GW (G0W0@HSE06) predicts that zinc-blende AlN (at p = 12 GPa) has a calculated VBM–CBM gap of 5.4 eV. In the lab, AlN (zincblende, F-43m) at ambient pressure shows a band gap of 5.34 eV.
DD-PBE0 gives trigonal KCdCrBr6 (space group P312, trigonal) ((0001) plane strained biaxially by -1%) a highest spin magnetic moment among all atomic sites of 3.048 Bohr magnetons.
SevenNet-l3i5 (machine-learned potential) gives monoclinic MoIrNi (space group P2_1/m, monoclinic) (remark: doubtful: it relaxed to a cell whose proportions differ from the given one's by over 8%) a min. optical phonon freq. at Γ (imag. as negative) of 88.63 cm⁻¹.
PBEsol predicts that Ca2BiTaO6 (space group C2/m) has a bulk modulus K of 142 GPa.
PBEsol gives monoclinic KTlGe2H6 (space group Pm, monoclinic) a calculated VBM–CBM gap of 1.8 eV.
r2SCAN gives ZrNi2Sn (space group P63/mmc) a DOS within ~0.2 eV of EF of 0.655 states/eV per atom.
HSE06 predicts that orthorhombic Fe3CoNi8 (space group Cmmm, orthorhombic) ((001) plane strained biaxially by +1%) has a volume of 11 Å³/atom.
HSE06+D3(BJ) predicts that monoclinic C6H8N2O2 (space group P2_1/c, monoclinic) (at p = 4 GPa) has a calculated VBM–CBM gap of 3.0 eV.
CHGNet 0.3.0 (machine-learned potential) predicts that tetragonal Ba5Hf4O13 (space group I4/mmm, tetragonal) (+2% strain along [001], no Poisson relaxation) has an energy relative to the unstrained structure of 3.832 meV per atom and a uniaxial stress (tension positive) of 3.718 GPa.
optB88-vdW predicts that cubic Mg2Ge ((111) plane strained biaxially by +1%) has a volume of 22 Å³/atom.
PBEsol+DMFT gives orthorhombic Mg4NiRhCo2Sb4 (space group I222, orthorhombic) a highest long-lived on-site d-electron moment in the paramagnetic (PM) phase of 0.597 Bohr magnetons, a maximum equal-time d-shell moment of 1.421 Bohr magnetons and a quasiparticle mass enhancement factor m*/mb of 1.804.
r2SCAN gives trigonal SrNiSeO6 (space group P312, trigonal) (cell parameters taken from SrNiTeO6) a Hill-averaged shear modulus GH of 53.05 GPa, a modulus of elasticity (Hill average) of 131.4 GPa, a single-crystal elastic constant C11 of 208.2 GPa, a single-crystal elastic constant C12 of 57.81 GPa and a single-crystal elastic constant C13 of 35.60 GPa.
vdW-DF-C09 gives orthorhombic Mg3YLu2Co2Au (space group Amm2, orthorhombic) (cell parameters taken from Mg3YLu2Ir2Au) a DOS within ~0.2 eV of EF of 0.803 states/eV per atom.
r2SCAN+rVV10 predicts that tetragonal HfTiN (space group P4/nmm, tetragonal) has a formation energy per atom of -1.4 eV/atom.
r2SCAN+rVV10 gives tetragonal ordered Sr0.5Ca0.5Co2N2 (space group I422, tetragonal) a formation energy per atom of -0.4 eV/atom.
LDA predicts that tetragonal UAg2Ge2 (space group I4/mmm, tetragonal) (remark: doubtful: it includes the strain energy of another functional's geometry) has a formation energy per atom of 0.0 eV/atom.
rev-vdW-DF2 gives tetragonal PtCuO4 (space group I4_1md, tetragonal) a net magnetization of 0.1 Bohr magnetons per atom.
PBEsol predicts that SrNiGa6 (space group P4/mmm) has a formation energy per atom of -0.4 eV/atom.
r2SCAN+rVV10 predicts that rhombohedral Hg4SnS4Te (space group R3m, rhombohedral) has a formation energy per atom of -0.2 eV/atom.
HSE06+D3(BJ) gives monoclinic C2I4O2Pt2 (space group C2/c, monoclinic) (remark: doubtful) an orientationally averaged effective hole mass (harmonic average) of 1.827 m0.
PBEsol+U+D3(BJ) gives double perovskite Cs2NaScCl6 (remark: doubtful) an orientationally averaged effective hole mass (harmonic average) of 1.531 m0.
vdW-DF3-opt1 predicts that tetragonal NaCu2VSe4 (space group P-42m, tetragonal) (remark: doubtful) has an orientationally averaged effective hole mass (harmonic average) of 0.666 m0.
PET-OMAD-S (machine-learned potential) gives Rb2AgTlF6 (space group C2/m) (+2% uniaxial strain along [100]) a volume of 18 Å³/atom.
HSE12s gives Sr3Ga (space group P4/mmm) a single-crystal elastic constant C33 of 25.49 GPa, a single-crystal elastic constant C44 of 14.48 GPa, a polycrystalline Poisson's ratio ν (Hill average) of 0.225, an aggregate compressional wave velocity VP of 3.187 km s⁻¹, a S-wave velocity of the polycrystalline material of 1.899 km s⁻¹ and a θD^el of 179.1 K.